Simulation summary

Au substituting for Mg (site 3 of 3) in Mg9In4 [I4/m] (1 in 27) was studied in optB88-vdW (remark: doubtful: it includes the strain energy of another functional's geometry), where its substitution energy E_sub equals -0.70 eV.
A Ru substitutional on Si (RuSi) (site 5 of 5) in silicon carbide (SiC) [P3m1] (sublattice concentration 1/20) was studied in DFT-HSE06 (remark: doubtful: it includes the strain energy of another functional's geometry), where its substitution energy E_sub equals 3.82 eV.
A Ta substitutional on Nb (Ta_{Nb}) in TiNbV₄ [F4̄3m] (sublattice concentration 1/4) was studied in DFT-r2SCAN, where its substitution energy E_sub equals -0.15 eV.
A Co substitutional on Cu (CoCu) in CuAu-ordered copper aluminum disulfide (sublattice concentration 1/16) was studied in DFT-r2SCAN, where its substitution energy E_sub equals 0.83 eV.
Within DFT-HSE06, a Mo substitutional on Ti (MoTi) in TiIr₃ [P6₃/mmc] (sublattice concentration 1/6) is found to have a substitution energy E_sub of 0.97 eV.
Within MACE-MPA-0 (machine-learned potential), a W substitutional on Ti (WTi) in TiFe₄In [F4̄3m] (sublattice concentration 1/4) is found to have a substitution energy E_sub of 1.60 eV.
Within DFT-r2SCAN, a Sr substitutional on Ca (SrCa) in CaAgZn₄ [F4̄3m] (sublattice concentration 1/4) is found to have a substitution energy E_sub of 0.45 eV.
Within HSE06+D3(BJ), Cl substituting for Se (site 1 of 9) in Hf3Zr2SSe9 [P3m1] (1 in 36) (remark: doubtful: it includes the strain energy of another functional's geometry) is found to have a substitution energy E_sub of -0.45 eV.
Within SevenNet-l3i5 (machine-learned potential), a Ti substitutional on Sn (TiSn) in strontium orthostannate (Sr₂SnO₄) [P4₂/ncm] (sublattice concentration 1/4) is found to have a substitution energy E_sub of -4.49 eV.
Within PET-OMat-S (machine-learned potential), Sb substituting for Si in ZnTiSiO5 [Cc] (1 in 4) is found to have a substitution energy E_sub of 6.05 eV.
Mg substituting for In in ScIr2In [Fm-3m] (1 in 8) was studied in DFT-r2SCAN, where its substitution energy E_sub equals -0.44 eV.
Within LAK, a Pb substitutional on Mg (PbMg) in Mg₂Pt₃Si [R3̄m] (sublattice concentration 1/8) (remark: doubtful: it includes the strain energy of another functional's geometry) is found to have a substitution energy E_sub of 2.32 eV.
Within PET-MAD-S 1.6 (machine-learned potential), a Bi substitutional on Ca (BiCa) in CaLaCuSSe₂ [Cmcm] (sublattice concentration 1/6) is found to have a substitution energy E_sub of 4.66 eV.
A P substitutional on N (PN) (next to 3 Ga and 1 In) in InGa₃N₃As [Cm] (sublattice concentration 1/12) was studied in PET-OMat-S (machine-learned potential), where its substitution energy E_sub equals -0.29 eV.
A Bi substitutional on S (BiS) (site 2 of 2) in Hf₂TaS₄Se₂ [P3̄m1] (sublattice concentration 1/16) was studied in r²SCAN+rVV10+SOC (remark: doubtful: it includes the strain energy of another functional's geometry), where its substitution energy E_sub equals 3.48 eV.
A Ga substitutional on In (GaIn) (4-fold site) in ScIn₂S₄ [Imma] (sublattice concentration 1/8) was studied in r²SCAN+D3(BJ)-ATM, where its substitution energy E_sub equals 0.05 eV.
Within DFT-HSE06, N substituting for B in W2B [I4/mcm] (1 in 8) (remark: doubtful: it includes the strain energy of another functional's geometry) is found to have a substitution energy E_sub of 3.36 eV.
Within r²SCAN+D3(BJ)-ATM, a Sb substitutional on Se (SbSe) (next to 2 Ba, 1 Ca and 3 Sr) in BaSr₂CaSe₄ [P2/m] (sublattice concentration 1/16) is found to have a substitution energy E_sub of 3.70 eV.
An Y substitutional on In (YIn) in thortveitite-type indium germanate [C2/m] (sublattice concentration 1/6) was studied in MACE-MPA-0+D3(BJ) (machine-learned potential), where its substitution energy E_sub equals -5.40 eV.
Sn substituting for Ga in Sc2GaAl2N5 [R-3m] (1 in 4) was studied in DFT-HSE06, where its substitution energy E_sub equals 2.60 eV.
An As substitutional on Te (AsTe) (next to 2 Bi, 3 K and 1 Sc) in K₂ScBiTe₄ [P2/m] (sublattice concentration 1/16) was studied in DFT-r2SCAN, where its substitution energy E_sub equals 1.73 eV.
Al substituting for Pb (next to 6 Te) in Pb7S2Te5 [P-1] (1 in 14) was studied in DFT-PBEsol, where its substitution energy E_sub equals 0.54 eV.
Au substituting for Zr in Ruddlesden-Popper Ba2ZrO4 [I4/mmm] (1 in 5) was studied in MACE-MPA-0+D3(BJ) (machine-learned potential), where its substitution energy E_sub equals 10.87 eV.
A Se substitutional on O (SeO) (next to 1 Ir) in Ba₂IrO₄ [I4/mmm] (sublattice concentration 1/20) was studied in r²SCAN+D3(BJ), where its substitution energy E_sub equals 3.01 eV.